DFT results

PBEsol predicts that mercury on the gallium site (4-fold site) in Ca2AgGa3Al4 (C222) (1 of 9 replaced) (remark: doubtful: it relaxed to a cell whose proportions differ from the given one's by over 8%) has an average DOS within approximately ±0.4 eV of the Fermi level of 0.304 states/eV per atom.
r²SCAN predicts that a (1 0 1) slab of Cr2CoB2 (P4/mbm) (thickness t = 6.5 Å) has a theoretical band gap of 0.00 eV.
PBEsol gives a neutral oxygen vacancy defect (5-fold site) in NaSr2Ta3O9 (P-3m1) (supercell size: 30 atoms, reference: pure elements) a formation energy of 6.55 eV.
optPBE-vdW gives a neutral Cu vacancy in Ag8Cu (P-3m1) (36-atom cell) an average DOS within approximately ±0.4 eV of the Fermi level of 0.274 states/eV per atom.
PET-OMAD-S (machine-learned potential) gives La2AgIn3 (P3m1) an E_form of -0.53 eV per atom.
r²SCAN gives S substituting for P (site 2 of 2) in In6NP4As (R3) (1 in 8) a lattice parameter along the a axis of 7.116 Å, a cell parameter along the c axis of 20.02 Å, an avg. dopant–NN distance (4 neighbors) of 2.652 Å and a per-atom volume change ΔV/V_0 of 1.229 %.
PBEsol predicts that Zr4AuAs (P4/mcc) has an average DOS within approximately ±0.4 eV of the Fermi level of 0.790 states/eV per atom.
B1WC predicts that antimony on the sulfur site (site 3 of 8) in Mg2HgZn5S8 (P3m1) (1 of 24 replaced) (remark: doubtful) has a net spin magnetic moment per cell of 0.000 μ_B and a maximum local spin moment of 0.000 μ_B.
HSE06 predicts that LaRu2B2 (Fddd) has an average DOS within approximately ±0.2 eV of the Fermi level of 0.275 states/eV per atom.
PBEsol gives a (10-10) slab of Y2ZrIr3 (P6_3/mmc) (thickness t = 9.8 Å) an average DOS within approximately ±0.2 eV of the Fermi level of 0.697 states/eV per atom.
r²SCAN gives antimony on the silicon site (site 2 of 3) in Y2RuIr3Si4 (C222) (1 of 12 replaced) a lattice parameter along the a axis of 5.919 Å, a length of lattice vector b of 5.921 Å, a cell parameter along the c axis of 9.653 Å, an avg. dopant–NN distance (4 neighbors) of 2.560 Å and a per-atom volume change ΔV/V_0 of 1.989 %.
AM05 gives ruthenium on the aluminum site in Al6Ge5 (R-3c) (1 of 24 replaced) (remark: doubtful: it includes the strain energy of another functional's geometry) a substitutional energy of 0.70 eV.